formula, symmetry, case, functional, remark, result
PbCdS2, "Pmn21, orthorhombic", at 1 GPa, DFT-HSE06, -, atomic volume 24 Å³/atom
K2ZnGeCl6, "R3, rhombohedral", -, DFT-r2SCAN, without LO-TO splitting, maximum zone-center phonon frequency (no LO-TO splitting) 347 cm-1
Y2InCu3, P4mm, -, DFT-PBEsol, -, "near-Fermi-level density of states (DOS, window half-width ≈ 0.2 eV) 0.615 states/eV per atom; G_VRH 37.72 GPa; Hill Young's modulus E_H 97.96 GPa; second-order elastic constant C11 110.5 GPa; second-order elastic constant C12 58.51 GPa; second-order elastic constant C13 65.50 GPa"
pseudocubic Si3P4, P-43m, -, DFT-r2SCAN, -, atomic volume 19 Å³/atom
Nb2InB2, "Cmmm, orthorhombic", -, DFT-r2SCAN, -, "near-Fermi-level density of states (DOS, window half-width ≈ 0.2 eV) 0.609 states/eV per atom; isotropically averaged Drude plasma energy 5.396 eV; directionally averaged resistivity–mean free path product 9.166 10⁻¹⁶ Ω m²"
TiAg2, "P6/mmm, hexagonal", -, MACE-MPA-0 (machine-learned potential), without LO-TO splitting, maximum zone-center phonon frequency (no LO-TO splitting) 183 cm-1
Sn2Pb3Si3, "Amm2, orthorhombic", -, MACE-MPA-0 (machine-learned potential), -, ΔH_f 0.3 eV atom⁻¹
CsRbLi2S2, P4mm, -, DFT-r2SCAN, -, harmonic mean of the directional hole effective masses 1.184 m0